| crystal | case | functional | remark | shortest bond length N-Ga [Å] | longest bond length N-Ga [Å] | bond length N-Si (to the adsorbate) [Å] |
|---|---|---|---|---|---|---|
| clean GaN(10-10) | surface N atom (bonded to 3 Ga, and to Si of the adsorbate; level with the adsorbate-free surface's top heavy atom) beside reacted SiH4 (split into SiH3 (on N) and H (on Ga)), coverage = 1.01/nm2 | r²SCAN+rVV10 | other products may be lower | 1.97 | 2.03 | 1.73 |